Computed values

Q: What does r2SCAN give for orthorhombic PdAu2Bi (Pmmn)?
A: The compression modulus is 109 GPa.

Task: estimate the r²SCAN+U result for triclinic La4Mn3TiO12 (P-1).
Answer: average QTAIM atomic volume of La 17.6 Å³, average QTAIM atomic volume of Mn 8.1 Å³, average QTAIM atomic volume of Ti 6.7 Å³ and average QTAIM atomic volume of O 12.4 Å³

Task: estimate the r2SCAN result for orthorhombic TiV2Pd (Ama2).
Answer: compression modulus 147 GPa

Q: What does r2SCAN give for Mg2Pd5Sb2 (P4/mmm)?
A: The heat of formation is -0.38 eV per atom.

Q: What does r2SCAN give for Pd2P2O7 (C2/m)?
A: The mh* along b is 3.4 mₑ, the mh at 17° to [100] is 5.3 mₑ and the hole effective mass at 17° from the c* axis is 7.4 mₑ.

Task: estimate the r2SCAN result for monoclinic EuSn(PO4)2 (C2/m).
Answer: electric field gradient (EFG) Vzz at europium nuclei -17.9 ×10²¹ V/m², electric field gradient asymmetry η at the europium nucleus 0.40, Eu NQCC (absolute value) 391 MHz, highest Eu NQR frequency 114 MHz, electric field gradient (EFG) Vzz at tin nuclei -5.31 ×10²¹ V/m² and electric field gradient asymmetry η at the tin nucleus 0.22

Q: What does r2SCAN give for tetragonal AgAu2Al2 (P4/mbm)?
A: The average QTAIM charge of Ag is 0.01 e, the average QTAIM charge of Au is -1.88 e and the average QTAIM charge of Al is 1.87 e.

Q: What does r²SCAN+rVV10 give for trigonal MgSe2O6F2 (P-3)?
A: The average QTAIM charge of Mg is 1.79 e, the average QTAIM charge of Se is 3.07 e, the average QTAIM charge of O is -1.12 e and the average QTAIM charge of F is -0.61 e.

Q: What does r2SCAN give for tetragonal USnN (P4/nmm)?
A: The spectral width of the hyperbolic regime is 0.00 eV and the average interband ε₂ between 800 and 2500 nm is 27.

Q: What does r2SCAN give for La2AlCrS6 (P21/c)?
A: The B/G ratio is 2.22, the vl is 5.58 km s⁻¹, the transverse sound velocity is 2.96 km s⁻¹, the average speed of sound is 3.31 km s⁻¹, the Debye temperature θD is 359 K and the minimal lattice thermal conductivity (k_min) is 0.85 W/mK.

Q: What does r²SCAN+rVV10 give for monoclinic Cs3LiU2Se6 (C2/m)?
A: The dNN(U–Se) is 2.84 angstrom, the dNN(Li–Se) is 2.94 angstrom and the dNN(Cs–Se) is 3.53 angstrom.

Task: estimate the r2SCAN result for tetragonal YbTaRu2 (P4/mmm).
Answer: electric field gradient (EFG) Vzz at tantalum nuclei 1.40 ×10²¹ V/m², electric field gradient asymmetry η at the tantalum nucleus 0.00, Ta NQCC (absolute value) 108 MHz, highest Ta NQR frequency 23.0 MHz, electric field gradient (EFG) Vzz at ruthenium nuclei 2.16 ×10²¹ V/m² and electric field gradient asymmetry η at the ruthenium nucleus 0.00

Q: What does r2SCAN give for MnNbRhSe4 (Cm)?
A: The average QTAIM atomic volume of Mn is 12.1 Å³, the average QTAIM atomic volume of Rh is 16.4 Å³, the average QTAIM atomic volume of Nb is 13.4 Å³ and the average QTAIM atomic volume of Se is 25.8 Å³.

Task: estimate the r2SCAN result for tetragonal Zr5Ru (P4/mmm).
Answer: heat of formation -0.20 eV per atom

Task: estimate the HSE06 result for Ni2PTe2 (P63/mmc).
Answer: calculated Eg (with SOC) 0.00 eV

Task: estimate the r2SCAN result for the 121Sb Mössbauer spectrum of La3Pd4Sb4 (Immm).
Answer: average Mössbauer isomer shift (IS) referenced to InSb 1.62 mm/s

Q: What does r2SCAN give for trigonal CsKNbF6 (P-31c)?
A: The heat of formation is -3.23 eV per atom.

Task: estimate the r²SCAN+rVV10 result for monoclinic OsIBr3 (Cc).
Answer: heat of formation -0.11 eV per atom

Task: estimate the r²SCAN+rVV10 result for monoclinic C4H6N4O (P2_1/c).
Answer: dNN(H–N) 1.01 angstrom, dNN(C–H) 1.08 angstrom, dNN(C–O) 1.25 angstrom and dNN(C–N) 1.33 angstrom

Task: estimate the r2SCAN result for tetragonal YAuIn5 (P4/mmm).
Answer: Y 4d projected DOS at the Fermi level (states/eV per Y atom) 0.46, Au 5d projected DOS at the Fermi level (states/eV per Au atom) 0.11, In 5s projected DOS at the Fermi level (states/eV per In atom) 0.12 and In 5p projected DOS at the Fermi level (states/eV per In atom) 0.25

Q: What does r2SCAN give for trigonal Tm2O2(CN2) (P-3m1)?
A: The average QTAIM charge of Tm is 2.18 e, the average QTAIM charge of C is 1.77 e, the average QTAIM charge of O is -1.41 e and the average QTAIM charge of N is -1.66 e.

Q: What does r²SCAN+rVV10 give for cubic NbPd3Se4 (P-43m)?
A: The real relative permittivity (n² − k²) at 633 nm is 3.4 and the imaginary relative permittivity (2nk) at 633 nm is 3.4.

Q: What does r2SCAN give for monoclinic NaCaGeO3(OH) (P2_1)?
A: The H 1s orbital occupancy per atom is 0.4 and the normalized first moment of the occupied H 1s projected density of states about the VBM is -5.83 eV.

Task: estimate the r²SCAN+rVV10 shifted to the HSE06 gap result for triclinic Tl2HgTcCl8 (P-1).
Answer: refractive index n (λ → ∞) 2.03, ion-clamped dielectric constant 4.11, n at 589 nm 2.13, zero-frequency electronic birefringence Δn(0) 0.108, birefringence at 589 nm 0.127 and Abbe number (νd) 11